transition-state theory on RPBE//r²SCAN+rVV10 predicts that the etch step (*Si)3Si(OH) + HF(g) → (*Si)2SiF(OH) + *SiH (HF breaking the Si-Si back bond) on Si(111):OH (one OH bound to each first-layer Si) (1.15 nm² surface cell) (remark: r2SCAN+rVV10 missed its lab check on barriers) has a log10 of the rate of crossing the barrier in s⁻¹ (from the gas at 1 Torr, per free site, 250 °C) of -10.8, a log10 of the rate of crossing the barrier in s⁻¹ (from the gas at 1 Torr, per free site, 600 °C) of -5.4, a log10 of the rate constant of crossing the barrier in s⁻¹ (from the adsorbed state, 25 °C) of -16.4, a log10 of the rate constant of crossing the barrier in s⁻¹ (from the adsorbed state, 250 °C) of -3.8 and a log10 of the rate constant of crossing the barrier in s⁻¹ (from the adsorbed state, 600 °C) of 3.0. transition-state theory on rev-vdW-DF2//r²SCAN+rVV10 predicts that the etch step (*Ge)2GeF2 + H2O(g) → (*Ge)GeF2(OH) + *GeH (H2O breaking the Ge-Ge back bond; once the site has reacted with 1 F2) on (111)-oriented germanium in which every top surface atom carries one F atom (1.25 nm² surface cell) (remark: r2SCAN+rVV10 missed its lab check on barriers; an adsorbed atom starts beneath the surface) has a log10 of the rate of crossing the barrier in s⁻¹ (from the gas at 1 Torr, per free site, 25 °C) of -7.1, a log10 of the rate of crossing the barrier in s⁻¹ (from the gas at 1 Torr, per free site, 250 °C) of -3.1, a log10 of the rate of crossing the barrier in s⁻¹ (from the gas at 1 Torr, per free site, 600 °C) of -0.8, a log10 of the rate constant of crossing the barrier in s⁻¹ (from the adsorbed state, 25 °C) of -5.2, a log10 of the rate constant of crossing the barrier in s⁻¹ (from the adsorbed state, 250 °C) of 2.4 and a log10 of the rate constant of crossing the barrier in s⁻¹ (from the adsorbed state, 600 °C) of 6.5. transition-state theory on RPBE//r²SCAN+rVV10 predicts that the reaction GaMe3 → GaMe2* + Me* (dissociative adsorption) on bare α-quartz SiO2(0001), closed by siloxane bridges (1.44 nm² cell) (remark: r2SCAN+rVV10 missed its lab check on barriers; may be largely strain) has a log10 of the rate of crossing the barrier in s⁻¹ (from the gas at 1 Torr, per free site, 100 °C) of -54.5, a log10 of the rate of crossing the barrier in s⁻¹ (from the gas at 1 Torr, per free site, 200 °C) of -43.3, a log10 of the rate of crossing the barrier in s⁻¹ (from the gas at 1 Torr, per free site, 300 °C) of -36.0 and a log10 of the rate of crossing the barrier in s⁻¹ (from the gas at 1 Torr, per free site, 400 °C) of -30.8. transition-state theory on rev-vdW-DF2//r²SCAN+rVV10 predicts that the reaction H2S(g) → SH* + H* (dissociative adsorption; SH goes to the Ga atom and H to the As atom) at the two atoms of one dimer (bare Ga and bare As) on adsorbate-free GaAs(001) with the c(4×4)α structure (at the center dimer of a dimer block, 1.28 nm² supercell) (remark: r2SCAN+rVV10 missed its lab check on barriers) has a log10 of the rate of crossing the barrier in s⁻¹ (from the gas at 1 Torr, per free site, 400 °C) of 0.9, a log10 of the rate of crossing the barrier in s⁻¹ (from the gas at 1 Torr, per free site, 550 °C) of 1.2, a log10 of the rate of crossing the barrier in s⁻¹ (from the gas at 1 Torr, per free site, 700 °C) of 1.5, a log10 of the rate constant of crossing the barrier in s⁻¹ (from the adsorbed state, 400 °C) of 7.3, a log10 of the rate constant of crossing the barrier in s⁻¹ (from the adsorbed state, 550 °C) of 8.2 and a log10 of the rate constant of crossing the barrier in s⁻¹ (from the adsorbed state, 700 °C) of 8.8. transition-state theory on HSE06-D3(BJ)//r²SCAN+rVV10 gives the ligand transfer F* + AlCl(CH3)2 → Cl* + AlF(CH3)2, which hands Cl to a top Si atom (originally bonded to 3 N and 1 F) on β-Si3N4(0001) with 6.0 F and 6.0 NH per nm² (1.50 nm² cell) (remark: r2SCAN+rVV10 missed its lab check on barriers; a higher saddle may lie on the way) a log10 of the rate of crossing the barrier in s⁻¹ (from the gas at 1 Torr, per free site, 150 °C) of -8.7, a log10 of the rate of crossing the barrier in s⁻¹ (from the gas at 1 Torr, per free site, 250 °C) of -7.1, a log10 of the rate of crossing the barrier in s⁻¹ (from the gas at 1 Torr, per free site, 350 °C) of -6.0, a log10 of the rate constant of crossing the barrier in s⁻¹ (from the adsorbed state, 150 °C) of -7.0, a log10 of the rate constant of crossing the barrier in s⁻¹ (from the adsorbed state, 250 °C) of -3.4 and a log10 of the rate constant of crossing the barrier in s⁻¹ (from the adsorbed state, 350 °C) of -0.9. transition-state theory on HSE06-D3(BJ)//r²SCAN+rVV10 predicts that the etch step Br2(g) → Br (on 1 Al) + Br (on 1 O), with the surface's O-Al formed (Br2 breaking its Br-Br bond) on bare α-Al2O3(0001) (1.37 nm² cell) (remark: not checked against measurements) has a log10 of the rate of crossing the barrier in s⁻¹ (from the gas at 1 Torr, per free site, 600 °C) of 3.7, a log10 of the rate constant of crossing the barrier in s⁻¹ (from the adsorbed state, 25 °C) of 6.2, a log10 of the rate constant of crossing the barrier in s⁻¹ (from the adsorbed state, 250 °C) of 8.9 and a log10 of the rate constant of crossing the barrier in s⁻¹ (from the adsorbed state, 600 °C) of 10.3.